reaction N2H4* → 2 NH2* on Ru(10-15) precovered with 1.2 dmbd per nm², 1.69 nm² cell, dmbd: 2,3-dimethylbutadiene | RPBE//rev-vdW-DF2 (remark: any barrier to entering the layer is left out) | E$_a$,app (from the gas-phase reactant): -0.54 eV
reaction CoCp(CO)2* → Co(cyclo[CCHCHCHCH])(CO)2* + H* on Co/Si-terminated CoSi(100) precovered with 20.5 Co per nm², periodic surface cell of 1.56 square nanometres | optB88-vdW//rev-vdW-DF2 (remark: the same calculation in rev-vdW-DF2 missed its lab check on clean surfaces' barriers) | E$_a$,app (from the gas-phase reactant): -2.46 eV
the reaction Cu(P(CH3)3)(acac)* → Cu(P(CH3)3)* + acac* on Al-terminated θ-CuAl2(001) precovered with 5.5 CH3 per nm², 1.83 nm² cell, acac: acetylacetonate | rev-vdW-DF2 (remark: this method missed its lab check on clean surfaces' barriers; the surface itself rearranges; the layer rearranges into a higher form than its reference, and a lower one may exist; only an estimate, as no saddle converged) | E$_a$,app (from the gas-phase reactant): -2.80 eV
the reaction Co(iPr-amd)2* → Co(CH3CH(CH3)NC(CH2)NCH(CH3)CH3)(iPr-amd)* + H* on Si-terminated CoSi2(111) precovered with 4.0 I per nm², 1.49 nm² cell, iPr-amd: N,N'-diisopropylacetamidinate | RPBE//rev-vdW-DF2 (remark: any barrier to entering the layer is left out; may be bound too weakly, as this method favours another spin) | E$_a$,app (from the gas-phase reactant): 3.18 eV
TiF$_3$–F bond-breaking step TiF$_4$* → TiF$_3$* + F* on Al-terminated Al$_3$Ti(110) with 7.1 CH$_3$ nm⁻² preadsorbed, periodic surface cell of 1.4 square nanometres | rev-vdW-DF2 (remark: this method missed its lab check on clean surfaces' barriers; the layer has a lower arrangement that the search missed; counts from the reactant's rearranged layer; the top may be too high, as its layer is in a higher form than the reactant's; the search may have missed a lower arrangement of the layer; the layer is metastable) | E$_a$,app (from the gas-phase reactant): -0.21 eV | ΔΔE_TS (covered − clean, each vs. gas phase): 1.10 eV
the reaction CH3CH(CH3)OH* → CH3C(CH3)OH* + H* on Rh(111) precovered with 3.0 PF3 per nm², 1.01 nm² cell | RPBE//rev-vdW-DF2 (remark: any barrier to entering the layer is left out) | E$_a$,app (from the gas-phase reactant): 1.29 eV
surface reaction MoO$_2$Cl$_2$_ads → MoOCl$_2$_ads + O_ads on Mo(110) with 3.6 × 10¹⁴ cm⁻² of preadsorbed C$_2$H$_5$, periodic surface cell of 1.12 square nanometres | optB88-vdW//rev-vdW-DF2 (remark: the same calculation in rev-vdW-DF2 missed its lab check on clean surfaces' barriers; the layer rearranges into a higher form than its reference, and a lower one may exist) | E$_a$,app (from the gas-phase reactant): -4.64 eV | ΔΔE_TS (covered − clean, each vs. gas phase): 0.07 eV
formation of CH$_3$CH$_2$O* and H* from CH$_3$CH$_2$OH* on the Ir(111) slab with Cp preadsorbed at a surface density of 1.9 nm⁻², periodic surface cell of 1.61 square nanometres | RPBE//rev-vdW-DF2 (remark: the layer has a lower arrangement that the search missed; any barrier to entering the layer is left out) | E$_a$,app (from the gas-phase reactant): 1.01 eV